Calculated properties

Compound & Space group & System & Method & Remark & Average electron effective mass [m₀] \\
\hline
Hf$_{2}$CN$_{4}$ & #164 & - & WC & - & 1.03 \\
Zn$_{7}$S$_{3}$TeSe$_{3}$ & #8 & - & GGA-PBEsol & - & 0.11 \\
ordered In$_{0.5}$Ga$_{0.5}$S$_{0.5}$Te$_{0.5}$ & #160 & - & r2SCAN+D3(BJ)-ATM+SOC & - & 0.16 \\
Rb$_{2}$HOCl & #11 & - & PBEsol+D3(BJ) & - & 0.43 \\
Cd$_{3}$PbTa$_{4}$O$_{14}$ & #166 & - & GGA-PBEsol & - & 0.72 \\
LaTlI & #164 & - & r2SCAN+D3(BJ) & - & 0.78 \\
Cs$_{2}$Rb$_{2}$K$_{4}$PdPt$_{3}$Te$_{8}$ & #1 & - & GGA-PBEsol & doubtful & 0.48 \\
Rb$_{2}$ZrBr$_{5}$Cl & #107 & - & LDA & doubtful & 0.97 \\
InSe & - & 2D sheet & rSCAN & - & 0.19 \\
In5Ga3Te4Se4 & Cm & sheet, 1 layer & r2SCAN+D3(BJ)-ATM & - & 0.32 \\
Cu$_{3}$Al$_{2}$InSe$_{6}$ & #5 & - & rVV10 & doubtful: the gap is so narrow that the bands may be inverted & 0.11 \\
ordered WSe$_{0.5}$Te$_{1.5}$ & #10 & 2D sheet, N = 4 layers & r²SCAN & - & 0.49 \\
MgV$_{2}$Cl$_{6}$ & #12 & 2D sheet, 1-layer-thick film & r2SCAN+D3(BJ) & not the ground state; doubtful & 1.35 \\
Hf2ZrSn2S10 & Cm & sheet, 2 layers & r2SCAN+D3(BJ) & - & 0.51 \\
CdBe2SeS2 & Cc & - & MS0 & - & 0.44 \\
BeZn$_{3}$S$_{4}$ & #215 & - & r²SCAN & - & 0.25 \\
HfS$_{2}$ & #166 & 2D sheet, N = 4 layers & r2SCAN+rVV10 & - & 0.45 \\
SrCdAsI & #166 & - & HSE12 & - & 0.17 \\
BiSbSe3 & Pmn21 & sheet, 2 layers & HSEsol & - & 0.18 \\
Hf$_{2}$TiO$_{6}$ & #136 & - & HLE17 & doubtful & 2.28 \\
ZrOTe & P4/nmm & - & r2SCAN+rVV10 & - & 1.03 \\
CoFCl & #11 & 2D sheet, N = 2 layers & r2SCAN+rVV10 & doubtful & 6.80 \\
ordered LiBr$_{0.5}$I$_{0.5}$ & #8 & - & WC & - & 0.37 \\
BeAg2I4 & I-42m & - & GGA-PBEsol & - & 0.23 \\